Simulation summary

m-zirconia, Os_Zr, charge +1, spin 3/2, about C1 symmetry, nucleus: O with 1 Os at 2.04 Å and 3 Zr at 2.23 to 2.52 Å, 2.04 Å from the atom with the most spin / HSE06 / smallest-magnitude principal value of the ¹⁷O hyperfine tensor: 3.71 MHz / principal component of A(¹⁷O) with the second-largest magnitude: -4.98 MHz / principal component of A(¹⁷O) with the largest absolute value: -7.99 MHz / core-polarization contribution to the ¹⁷O isotropic hyperfine coupling constant: 4.00 MHz
amorphous Ga-Zn-O with Ga:Zn = 2:1, Ga atom (bonded to 4 O at 1.82 to 1.91 Å) (the lower in coupling of 2 such), undefected host, quenched structure no. 8 / r2SCAN (remark: such values missed their lab check; a learned potential made the glass) / nuclear quadrupole coupling constant C_Q of ⁷¹Ga: 15.4 MHz / EFG tensor asymmetry: 0.57
diamond (carbon), C_i-Al_C associate, charge 0, spin 1/2, about C1 symmetry, nucleus: Al with 5 C at 1.79 to 2.24 Å, part of the defect, 4.11 Å from the atom with the most spin / r2SCAN on HSE06 geometries (remark: the isotropic part lacks core polarization) / a_iso(²⁷Al): 1.60 MHz / b(²⁷Al) = (A_∥ − A_iso)/2: 1.21 MHz
reaction SiH2Cl2* → SiH2Cl* + Cl* on Si-terminated Mo3Si(110) precovered with 3.0 CO per nm², 1.35 nm² of surface per periodic cell / harmonic transition-state theory on rev-vdW-DF2 (remark: this method missed its lab check on clean surfaces' barriers) / log10 of the reverse rate constant in s⁻¹ at 300 °C, per site at unit coverages: 9.3 / log10(reaction probability per collision from the gas) at 300 °C, site blocking by the layer ignored: 0.0
titanium (Ti) (space group #194), interstitial Ir diffusion / optB86b-vdW on r2SCAN geometries (remark: not checked against measurements) / transition-state solution energy of Ir, highest saddle, vs. elemental bulk Ir: 0.59 eV
one Ga atom on free-standing monolayer 1T-SnS2 with one S vacancy in the upper face / HSE06+rVV10 on r2SCAN+rVV10 geometries (remark: the same calculation in r2SCAN+rVV10 missed its lab check; a lower state that displaces an atom of the sheet isn't counted) / binding energy at the most stable site, relative to the free atom (positive = bound): 2.65 eV / ΔE at the most stable site, relative to an adatom on the defect-free sheet: -0.44 eV
wurtzite AlN (space group P63mc), Y on Al's site next to Zr on Al's site, charge 0, spin 1/2, about Cs symmetry, nucleus: Y with 5 N at 2.16 to 2.93 Å, part of the defect, 3.15 Å from the atom with the most spin / DD-PBE0 on HSE06 geometries / integrated spin magnetization in the atom's Voronoi volume: 0.097 electrons
Mo segregant at the coincidence interface between Ir(111) and β-Si3N4(0001), area per solute 1.60 nm², supercell with 25:3 surface cells, rotation angle 30°, in-plane strains in Si3N4 of 3.2% and 3.2% / RPBE (remark: the same calculation in r2SCAN missed its lab check; an idealized interface, with no sites tried inside the Si3N4; the fracture surfaces are metastable) / solute-induced change in the work of separation per solute atom in the Rice-Wang model, solute on the Ir side after fracture (negative = embrittling): 0.03 eV